r²SCAN with semicore states run on amorphous oxide of In and Ga in the atomic ratio 1:1, In atom (bonded to 6 O at 2.08 to 2.30 Å), pristine, quenched model 6 (remark: such values missed their lab check, which had only other elements; a learned potential made the glass) finished: ¹¹⁵In NMR quadrupolar coupling parameter C_Q = 282 MHz
DD-RSH-CAM run on CdTe (cadmium telluride), Be_{Cd} center finished: Be–Te nearest-neighbour bond length for charge 0 = 2.51 angstrom, displacement of Be from the lattice site in charge state 0 = 0.06 angstrom
binary-encounter-Bethe (BEB) theory on Hartree-Fock orbitals with an ωB97M-V threshold run on gaseous SiF3(OSiMe3), name: trifluoro(trimethylsiloxy)silane (remark: this method missed its lab check) finished: maximum total ionisation cross section by electron impact = 16.8 Å²
HSE run on polar orthorhombic (Pca21) Hf0.25Zr0.75O2 with La on 6.25% of the cation sites and compensating vacancies on 1.56% of the O sites, stress-free, one quasi-random Zr23Hf7La2O63 cell, single domain, axis 1 the long one and 3 along the polarization as counted from fluorite (remark: not checked against measurements) finished: e33 piezoelectric coefficient = -1.39 C m⁻², e31 piezoelectric coefficient = -1.98 C m⁻², e32 piezoelectric coefficient = -1.76 C m⁻², e15 piezoelectric coefficient = -0.43 C m⁻², e24 piezoelectric coefficient = 0.53 C m⁻²
r²SCAN run on complex of one oxygen vacancy and 2 fluorine atoms near the m-HfO2(001)/a-SiO2 interface, distance from interface 1 into the amorphous SiO2: 6.2 Å (remark: one site in one model; shallow levels aren't counted) finished: stable charge across the gap of monoclinic HfO2 = 0.00 e
r²SCAN+rVV10 run on SrMoO3/t-KNbO3 (P4mm)/SrMoO3 (001) junction with SrO-terminated electrodes at zero bias (short circuit), 17 cation planes thick, ending in NbO2, cubic perovskite SrMoO3 strained to fit the film, started as one domain, polarity named as it started (remark: not checked against measurements; the film split into two opposed domains, so its polarization and field are only means; sensitive to the k-mesh; carriers spilled into the film in r2SCAN+rVV10, so barriers and fields reflect a pinned band edge, not the interface; rough, as the potential in the film isn't linear) finished: E_z in the film (+z along the out-of-plane polarization) = 0.0 MV/cm
r²SCAN run on ZnO (zinc oxide), Sn_{Zn}-Ag_{Zn} pair, in the q = +1 charge state (remark: such values missed their lab check) finished: initial-state O 1s core-level binding-energy shift relative to the perfect crystal, averaged over 2 atoms 4.9 Å from the defect center = 0.61 eV
ωB97X-D3(BJ) run on gas-phase silylation MgCp2 + SiH4 → Mg(SiH3)Cp + CpH finished: Mg–C bond distance (reacting bond, first reactant) = 2.32 angstrom, MBO of the reacting Mg–C bond in reactant 1 = 1.33, atomic charge of Mg in the first reactant from Hirshfeld population analysis = 0.49 e, reacting H-Si bond distance in reactant 2 = 1.48 angstrom, Mayer bond order of the reacting H-Si bond in the second reactant = 0.96
r²SCAN run on amorphous In-Ga oxide (In:Ga = 2:1), O atom (bonded to 2 In and 1 Ga; 3.06 Å from the defect) at an O vacancy (charge 0; the missing O was bonded to 2 In and 1 Ga; nearest metals In at 1.6 Å, Ga at 1.7 Å, In at 2.6 Å, In at 3.3 Å and In at 3.6 Å) (remark: not checked against measurements; a learned potential made the glass; with the core hole its sign may differ) finished: initial-state chemical shift of the O 1s binding energy from its mean in the defect-free film = -0.12 eV, O 1s binding energy shift without final-state effects, relative to the same atom in the absence of the defect = -0.10 eV
binary-encounter-Bethe (BEB) theory on G0W0 levels//ωB97X-D3(BJ) run on gaseous MgCp(NHtBu), name: (tert-butylamido)(cyclopentadienyl)magnesium (remark: this method missed its lab check) finished: maximum total ionisation cross section by electron impact = 29.6 Å²
r²SCAN run on amorphous InGaZnO_x (In/Ga/Zn molar ratio 1/3/2), O atom (of a hydroxyl; neighbours Zn at 1.96 Å (which has 5 O), Zn at 2.03 Å (4 O), In at 2.56 Å (4 O); H at 0.974 Å; 0.97 Å from the defect) at interstitial H (charge -1; as a hydroxyl; nearest metals Zn at 2.4 Å, Zn at 2.4 Å, Zn at 2.4 Å, Ga at 2.6 Å and In at 2.7 Å) (remark: not checked against measurements; a learned potential made the glass; metals trap two of the electrons, and in HSE06 such forms are almost never as stable as charge +1; includes a lasting rearrangement of the glass; without the cell's charged background, about 0.2 eV higher per unit of positive charge; with the core hole its sign may differ) finished: initial-state chemical shift of the O 1s binding energy from its mean in the defect-free film = 0.08 eV, O 1s binding energy shift without final-state effects, relative to the same atom in the absence of the defect = 0.21 eV
dielectric-dependent r²SCAN hybrid on r²SCAN geometries run on C (carbon) (Fd-3m, No. 227), sulfur replacing carbon at the Shockley partial of 90° character, Burgers vector 1/6⟨112⟩, line along ⟨110⟩, glide plane (111), core structure: glide set, with the double-period reconstruction, one defect per 10.1 Å of line (remark: the same calculation in r2SCAN missed its lab check in Si) finished: binding energy to the dislocation (positive = attractive) for a mid-gap Fermi level, charge state 0 at the core and +1 in the bulk = 4.24 eV
r²SCAN+rVV10 run on parallel bilayer of CdI2-type ZnCl2 on GaS sliding from AbbA BcA to AbbA CaB stacking, stacking listed bottom to top, anions in uppercase, layers strained to a common in-plane lattice constant (remark: not checked against measurements; rough, as the fitted sliding curve is poor) finished: interlayer sliding barrier from the AbbA BcA stacking = 11.35 meV per unit cell, sliding barrier per area (out of AbbA BcA stacking) = 1.035 meV/Å², energy barrier for sliding out of AbbA CaB stacking = 10.56 meV per unit cell
LAK on r²SCAN geometries run on amorphous oxide of Ga and Zn in the atomic ratio 2:1, Ga atom (bonded to 4 O; 3.73 Å from the defect) at an O vacancy (charge 0; the missing O was bonded to 2 Ga and 1 Zn; nearest metals Ga at 1.6 Å, Zn at 1.8 Å, Ga at 2.3 Å, Ga at 2.5 Å and Zn at 3.4 Å) (remark: such values missed their lab check; a learned potential made the glass) finished: nuclear quadrupole coupling constant C_Q of ⁷¹Ga = 19.4 MHz
PBEsol ΔSCF on r²SCAN+rVV10 geometries run on hydroxylated monoclinic HfO2(-111) surface (2.3 terminal OH/nm², 2.3 bridging OH/nm²), Cl atom (bonded to Si; accepting an H bond from O) of intact adsorbed SiMe2Cl2, surface coverage 0.76 nm⁻² (remark: its lab check passed, but had no case like this; partly dissociated, with a bond stretched by over 18%; at best metastable, as a reacted form is lower) finished: Cl 2p3/2 BE (vs. E_vac of the adsorbate-free surface, one-point calibration to experiment) = 204.12 eV
PBE0-D3(BJ)/SMD//B3LYP-D4 with 12 explicit outer waters run on the aqueous equilibrium [Mn(H2O)6]³⁺ + C2H4NO2⁻ ⇌ [Mn(C2H5NO2)(OH)(H2O)4]²⁺ + H2O, ligand, in any protonation state: glycinate (remark: the same calculation in ωB97M-V/SMD missed its lab check; the method's mean absolute error on like measurements is 3.3 log units) finished: log stability constant (log₁₀ K) at 25 °C = 13.1
PBEsol on HSE06 geometries run on A-lanthanum oxide, Zr_{La}-Si_{La} pair, charge +1, spin 1/2, about Cs symmetry, nucleus: O with 5 La at 2.45 to 2.89 Å, 3.31 Å from the atom with the most spin, mean of 2 alike (remark: this charge is never the stable one) finished: isotropic hyperfine parameter a for ¹⁷O = -6.05 MHz, anisotropic ¹⁷O hyperfine coupling constant b (A∥ = a + 2b) = -1.13 MHz, oxygen-17 quadrupole coupling constant (QCC) = 0.82 MHz, local spin population from Voronoi analysis = 0.016 electrons
r²SCAN run on In atom dissolved interstitially in amorphous TiB2, relaxed from the largest voids, site-averaged (remark: not checked against measurements; a learned potential made the glass; an estimate, as the glass settled further at some sites; the glass settled further at some sites) finished: solution energy referenced to bulk In = 1.47 eV
PBE0-D3(BJ)//ωB97X-D3(BJ) run on gas-phase ligand exchange SiH(N(CH3)2)3 + Al(CH3)3 → SiH(CH3)(N(CH3)2)2 + Al(N(CH3)2)(CH3)2 (remark: not checked against measurements; a lower saddle may exist) finished: enthalpy of activation at 298 K (singlet pathway, from separated reactants) = 25.5 kJ mol⁻¹
r²SCAN run on Cu3Pt(111) (Pm-3m, No. 221), L1₂ structure, 17.0-Å-thick slab relaxed in the 1×1 cell, cleavage between layers separated by 2.13 Å, mixed Cu/Pt outer layers on both sides, the Pt atom lying 0.01 Å below the outermost atom finished: outward displacement from the ideal bulk position = -0.03 angstrom, magnitude of the lateral shift from the unrelaxed bulk position = 0.00 angstrom, net Bader charge = -0.65 e, closest Pt-Cu contact = 2.58 angstrom
RPBE at r²SCAN's lattice run on GaN (gallium nitride), Na_{Ga} center, charge -1, Cs but nearly C3v symmetry, local vibrational mode: the highest of 8, mostly of atoms other than the defect's Na (remark: may lie within the host's longitudinal optical band) finished: harmonic vibrational frequency = 742 1/cm
PBEsol on HSE06 geometries run on monoclinic ZrO2 (P21/c), Cl on O's site next to Ta on Zr's site, charge +1, spin 1/2, on the O site with 3 Zr at a mean 2.09 Å, about C1 symmetry finished: integrated spin density summed over all Cl sites = 0.03 electrons, integrated spin density summed over all O sites = 0.28 electrons, integrated spin density summed over all Ta sites = 0.49 electrons, integrated spin density summed over all Zr sites = 0.20 electrons
r²SCAN on HSE06 geometries run on zinc-blende GaAs (F-43m), Si on As's site next to Zn on Ga's site, charge -1, spin 1/2, about C3v symmetry, nucleus: As with 4 Ga at 2.45 to 2.48 Å, 3.95 Å from the atom with the most spin, mean of 3 alike finished: local spin population from Voronoi analysis = 0.042 electrons
DD-PBE0 on HSE06 geometries run on beta-gallium oxide, In_{Ga}-Be_{Ga} pair, charge +1, spin 1, on the Ga site with 4 O at a mean 1.84 Å and the Ga site with 6 O at a mean 2.00 Å, about C1 symmetry, nucleus: Ga with 6 O at 1.91 to 2.16 Å, 2.16 Å from the atom with the most spin (remark: the isotropic part lacks core polarization) finished: ⁶⁹Ga isotropic hyperfine coupling = -16.8 MHz, axial hyperfine coupling constant b of ⁶⁹Ga (with A∥ = a + 2b) = -0.30 MHz
HSE06 on r²SCAN geometries run on amorphous InGaZnO4 of low density (5.24 g/cm³), H atom (neighbours Zn at 1.54 Å (which has 3 O), In at 2.31 Å (6 O); nearest O at 2.47 and 2.55 Å) at an O vacancy with one H 4.1 Å away (charge 0; as H on metal; the missing O was bonded to 2 In and 1 Zn; the metals nearest to the vacant site are In at 1.8 Å, In at 1.9 Å, Zn at 2.2 Å, Zn at 2.5 Å and In at 3.5 Å) (remark: a learned potential made the glass; this form is never the stable one in HSE06) finished: s contribution to the local spin moment in the PAW sphere = 0.002 electrons
r²SCAN run on amorphous InGaZnO_x (In/Ga/Zn molar ratio 2/3/1), O atom (bonded to 1 In and 2 Ga; 2.95 Å from the defect) at an O vacancy with one H 3.9 Å away (charge -1; as H on metal; the missing O was bonded to 1 In, 2 Ga and 1 Zn; the metals nearest to the vacant site are Zn at 1.5 Å, Ga at 1.8 Å, Ga at 2.1 Å, Zn at 2.6 Å and In at 3.6 Å) (remark: not checked against measurements; a learned potential made the glass; metals trap two of the electrons, and in HSE06 such forms are almost never as stable as charge +1; without the cell's charged background, about 0.2 eV higher per unit of positive charge; with the core hole its sign may differ) finished: initial-state chemical shift of the O 1s binding energy from its mean in the defect-free film = -0.06 eV, O 1s binding energy shift without final-state effects, relative to the same atom in the absence of the defect = -0.02 eV
PBE0-D3(BJ)/SMD//B3LYP-D4 run on aqueous cleavage of the In-O bond of [In(OH)3-OSi(OH)3]⁻ (a cluster model of a silicate of In) by HF with H3O⁺, reactants plus 3 explicit H2O, preformed etchant complex conc. 1 M, incoming group attaches to the metal first (remark: this method missed its lab check; the metal has fewer neighbors than in many solids, so may react far more easily than its film; the metal may hold too few waters; ωB97M-V's barriers on metals are below measured ones; forms with a further bridge, which can be much lower, were left out) finished: effective activation Gibbs energy at 25 °C (maximum rise above the lowest preceding minimum, reactants included) = 34.0 kJ mol⁻¹, log10 of the per-bond transition state theory rate in s⁻¹ at 25 °C with 1 M preformed etchant complex = 6.8
RPBE//rev-vdW-DF2 run on HCO adsorbed on CH2CHCH2-precovered Ir(111) with 2.9 CH2CHCH2 per nm², supercell area of 1.03 nm² (remark: the same calculation in rev-vdW-DF2 missed its lab check on clean surfaces) finished: formation energy taking CH4(g), H2O(g) and H2(g) as reference states = 2.17 eV, shift in adsorption energy vs. the clean surface (positive if weaker) = 0.38 eV
transition-state theory on r²SCAN on r²SCAN+rVV10 geometries run on non-crystalline MgSiO3, one triplet O2 molecule (remark: not checked against measurements; a learned potential made the glass; the search can miss sites where the gas takes an electron or reacts; uncertain by an order of magnitude or more; a real film may be far more permeable; in some cells a lower path may be missing, or counted from a lower form of the glass, or the gas is partly an ion, which semilocal DFT favours) finished: base-10 logarithm of the dilute-gas permeability P in mol/(m s Pa) at 25 °C, median across 5 cells = -65.8, base-10 logarithm of the dilute-gas permeability P in mol/(m s Pa) at 200 °C, median across 5 cells = -47.2, base-10 logarithm of the dilute-gas permeability P in mol/(m s Pa) at 400 °C, median across 5 cells = -37.8, base-10 logarithm of the dilute-gas permeability P in mol/(m s Pa) at 900 °C, median across 5 cells = -28.1
r²SCAN run on Ge dangling bond bonded to two Si atoms and one Ge atom near the interface between SiO2 and fully relaxed Si0.5Ge0.5(001), 0.5 Å into the Si0.5Ge0.5 from interface 2, total charge +1, reaction: Ge-H + H on an anion → bare Ge + H2 (remark: one path at one site in one model; only H's modes are counted; the same calculation in HSE06 missed its lab check) finished: ZPE(TS) − ZPE(initial state), H isotope = -0.139 eV, ZPE correction to the forward barrier (D) = -0.098 eV, ΔZPE of the reverse barrier with hydrogen = -0.012 eV, ΔZPE‡_rev (D) = -0.008 eV, zero-point energy of the products minus that of the reactants, with hydrogen = -0.127 eV, ΔE_ZPE (reaction, D) = -0.090 eV
r²SCAN+rVV10 run on hydroxylated bixbyite Y2O3(111), with 3.1 bridging OH per nm², reaction O-Y(MeCp)2* + H2O → O-Y(MeCp)(OH)* + MeCpH (co-reactant's ligand exchange; following O-H* + Y(MeCp)3 → O-Y(MeCp)2* + MeCpH; the grafted Y is bonded to one O and one OH of the surface), 1.94 nm² cell finished: change in activation energy on including ZPE, with the adsorbed state as the initial state = -0.16 eV, zero-point energy correction to the transition-state energy relative to the separated reactants = -0.05 eV, ZPE shift of the initial-state adsorption energy (before reaction) = 0.11 eV, ΔZPE of reaction (separated reactants → separated products) = 0.02 eV
r²SCAN+rVV10 run on Ge(100)-(2×1), with one OH and one H on each dimer, and every OH on the same side of the row, after replacing 2.3 OH per nm² by Cl, removal of one surface atom as GeCl2(g), 1.28 nm² cell (remark: not checked against measurements; an upper bound) finished: lowest removal energy found among the sites, with any ligands supplied by the surface = 3.84 eV